Compound  Space group  Theory  Bulk modulus [GPa]
KRbCsAt<sub>3</sub>  C2/m  PET-MAD-S 1.6 (machine-learned potential)  7
ZnPtZr<sub>4</sub>  Cmmm  PET-OMAD-S (machine-learned potential)  118
NbW<sub>2</sub>TaP<sub>4</sub>  P-6m2  PET-OMat-S (machine-learned potential)  207
PbCa<sub>2</sub>SrSe<sub>4</sub>  P2/m  PET-MAD-S 1.6 (machine-learned potential)  49
Nb<sub>4</sub>Ti  R-3m  MACE-MPA-0 (machine-learned potential)  142
Al<sub>2</sub>NP  P-4m2  PET-OMAD-S (machine-learned potential)  123
BiSnIn  F-43m  PET-OMat-S (machine-learned potential)  41
In<sub>4</sub>Pd<sub>3</sub>Ir  P4/mmm  PBEsol  152
SnHg<sub>2</sub>GeAsP<sub>3</sub>  P1  PET-MAD-S 1.6 (machine-learned potential)  65
ScLuSe<sub>2</sub>  R3m  PBEsol  91
PtAu<sub>7</sub>  Fm-3m  PBEsol  189
Zr<sub>3</sub>C<sub>2</sub>  P-3m1  PBEsol  150
Mn<sub>2</sub>CuAs<sub>2</sub>O<sub>8</sub>  P-1  PBEsol  73
Pb2Sb2O7  Imma  PBEsol  146
PbSn<sub>2</sub>Si  C2/m  MACE-MPA-0 (machine-learned potential)  37
In<sub>2</sub>Si<sub>2</sub>Te<sub>3</sub>S<sub>3</sub>  Cm  rVV10  30